At the r²SCAN level, B2HfMn4 (space group No. 65) shows a magnetization M of 0.00 μ_B/atom.

At the r²SCAN level, Ni2Rh5V (space group No. 42) shows a magnetization M of 0.39 μ_B/atom.

At the r2SCAN+rVV10 level, Tl2MnNpTe4 (space group P2/m) shows a magnetization M of 1.00 μ_B/atom.

At the r2SCAN+rVV10 level, Ba7PdBi2O2 (space group I4/mmm) shows a magnetization M of 0.07 μ_B/atom.

According to r²SCAN, FeHf6Te2 (space group No. 189) has a magnetization M of 0.07 μ_B/atom.

According to r2SCAN+U, Fe4Mo6O24Zn3 (space group No. 2) has a magnetization M of 0.38 μ_B/atom.

According to r²SCAN, Fe3Rh4Si (space group No. 139) has a magnetization M of 1.57 μ_B/atom.

According to r2SCAN+rVV10, As2AuF12 (space group No. 2) has a magnetization M of 0.00 μ_B/atom.

According to r2SCAN+U+rVV10, F2NiPd (space group No. 166) has a magnetization M of 0.00 μ_B/atom.

At the r²SCAN level, As2Fe2K (space group No. 139) shows a magnetization M of 0.00 μ_B/atom.

According to r2SCAN+U, LuNi2O4 (space group Fd-3m) has a magnetization M of 0.43 μ_B/atom.

According to r2SCAN+U, Ca3MnO8Sr4 (space group No. 166) has a magnetization M of 0.00 μ_B/atom.

At the r2SCAN+rVV10 level, Cl8KPu3 (space group No. 221) shows a magnetization M of 1.42 μ_B/atom.

At the r²SCAN level, Cs2TlRuOF5 (space group I4mm) shows a magnetization M of 0.00 μ_B/atom.

According to r2SCAN+rVV10, Ba2BePaS5 (space group P21) has a magnetization M of 0.00 μ_B/atom.

According to r²SCAN, Co3PtSc2 (space group No. 194) has a magnetization M of 0.58 μ_B/atom.

According to r²SCAN, H6Li4Tc (space group No. 15) has a magnetization M of 0.09 μ_B/atom.

At the r²SCAN level, Ge4NiRh3Y2 (space group No. 115) shows a magnetization M of 0.05 μ_B/atom.

At the r²SCAN level, Ca5Ga2Mg (space group No. 140) shows a magnetization M of 0.04 μ_B/atom.

According to r²SCAN, Sc3In2Ga (space group P4/mmm) has a magnetization M of 0.00 μ_B/atom.

According to r²SCAN, Mn3Se8Ta2 (space group No. 55) has a magnetization M of 0.69 μ_B/atom.

According to r2SCAN+U, MnO16P4Sb3 (space group No. 6) has a magnetization M of 0.18 μ_B/atom.

At the r²SCAN level, Mn2C (space group P-31m) shows a magnetization M of 1.76 μ_B/atom.

According to r2SCAN+rVV10, Fr5Am2S4ICl8 (space group Immm) has a magnetization M of 0.00 μ_B/atom.

At the r²SCAN level, BaMgO8Ru2 (space group No. 147) shows a magnetization M of 0.00 μ_B/atom.

At the r2SCAN+U level, F6InMnMo (space group No. 163) shows a magnetization M of 0.89 μ_B/atom.

According to r²SCAN, CuO14P4Sc2 (space group No. 14) has a magnetization M of 0.05 μ_B/atom.

According to r2SCAN+U, Cu2O10P2Pu (space group No. 12) has a magnetization M of 0.00 μ_B/atom.

At the r²SCAN level, BaCsCuF6 (space group No. 12) shows a magnetization M of 0.00 μ_B/atom.

According to r2SCAN+rVV10, Ca2Na3Te6U (space group No. 12) has a magnetization M of 0.00 μ_B/atom.

At the r2SCAN+U level, Cu3O12Rb2Se4 (space group No. 2) shows a magnetization M of 0.00 μ_B/atom.

According to r2SCAN+U, Cu5Mn2O18P4 (space group No. 5) has a magnetization M of 0.00 μ_B/atom.